DFT results

With r²SCAN, we obtain for WPt3Cu2(1 1 0) surface (space group No. 123) (3.9-Å-thick slab) an electronic DOS in a window of about ±0.2 eV centered on the Fermi energy of 0.754 states/eV per atom. Calculations on Nb4Sn3 (space group No. 139) with r²SCAN yield an electronic DOS in a window of about ±0.2 eV centered on the Fermi energy of 0.613 states/eV per atom. With HSE, we obtain for Ag2GaAl6 (space group No. 12) an electronic DOS in a window of about ±0.2 eV centered on the Fermi energy of 0.299 states/eV per atom. Calculations on the (101) surface of Ti3Nb2Ru5 (space group P4/mmm) (9.0 Å film) with GGA-PBEsol yield an electronic DOS in a window of about ±0.2 eV centered on the Fermi energy of 0.764 states/eV per atom. With GGA-PBEsol, we obtain for Mg3ScNi4(1 1 0) surface (space group No. 123) (8.7-Å-thick slab) an electronic DOS in a window of about ±0.2 eV centered on the Fermi energy of 0.498 states/eV per atom. Calculations on a (001)-cut slab of Pt2Cu (ca. 11 Å thick) with r²SCAN yield an electronic DOS in a window of about ±0.2 eV centered on the Fermi energy of 1.332 states/eV per atom. With optB88-vdW, we obtain for the (001) surface of Nb2Ru (space group I4/mmm) (19.1 Å film) an electronic DOS in a window of about ±0.2 eV centered on the Fermi energy of 1.319 states/eV per atom. Calculations on InCrO2(11-20) surface (space group No. 166) (9.0-Å-thick slab) with DFT-LDA (remark: doubtful) yield an electronic DOS in a window of about ±0.2 eV centered on the Fermi energy of 0.358 states/eV per atom. Calculations on MoFe2Al(1 1 0) surface (space group No. 225) (8.2-Å-thick slab) with DFT-LDA (remark: not the ground state) yield an electronic DOS in a window of about ±0.2 eV centered on the Fermi energy of 0.925 states/eV per atom and a highest spin magnetic moment among all atomic sites of 0.000 Bohr magnetons. Calculations on the (1 1 0) face of cobalt monoboride (CoB) (space group No. 141) (6.2-Å-thick slab) with HSE yield an electronic DOS in a window of about ±0.2 eV centered on the Fermi energy of 0.280 states/eV per atom. With DFT-LDA, we obtain for Sc6ZnTe2 (space group No. 189) an electronic DOS in a window of about ±0.2 eV centered on the Fermi energy of 1.316 states/eV per atom. With HSE, we obtain for MgPt2Ga(11-20) surface (space group No. 194) (10.6-Å-thick slab) (remark: doubtful) an electronic DOS in a window of about ±0.2 eV centered on the Fermi energy of 0.329 states/eV per atom. Calculations on Mg2La3Pt2AuIn (space group No. 38) with HSE yield an electronic DOS in a window of about ±0.2 eV centered on the Fermi energy of 0.571 states/eV per atom. Calculations on VMo2CrN4(11-20) surface (space group No. 187) (5.5-Å-thick slab) with r2SCAN+rVV10 yield an electronic DOS in a window of about ±0.2 eV centered on the Fermi energy of 0.604 states/eV per atom. Calculations on Sc4AgIn2Ga (space group R-3m) with WC yield an electronic DOS in a window of about ±0.2 eV centered on the Fermi energy of 0.906 states/eV per atom. Calculations on a (10-10)-cut slab of CrRh2 (ca. 12 Å thick) with r²SCAN (remark: doubtful) yield an electronic DOS in a window of about ±0.2 eV centered on the Fermi energy of 1.044 states/eV per atom, a spin polarization near the Fermi level of 49.02 % and a highest spin magnetic moment among all atomic sites of 3.423 Bohr magnetons.